Computed values

Hg<sub>4</sub>Pb<sub>3</sub>STe<sub>6</sub> (space group R3m), keeping the Cd<sub>3</sub>Hg<sub>4</sub>STe<sub>6</sub> lattice by DFT-HSE06 (remark: doubtful: a control may not isolate what it is meant to, or may not be quite as described) -> calculated band gap 0.35 eV
CoAg<sub>2</sub>Ru<sub>2</sub> (space group R3m), ↑↑↓ spin order by BEEF-vdW -> calculated band gap 0.00 eV
SbPS (space group P4/nmm) by HSE06+D3(BJ) -> calculated band gap 0.00 eV
ordered Cd<sub>0.25</sub>Hg<sub>0.75</sub>Te (space group Pmn2<sub>1</sub>), -2.25% (001) biaxial strain by DFT-HSE06 -> calculated band gap 0.32 eV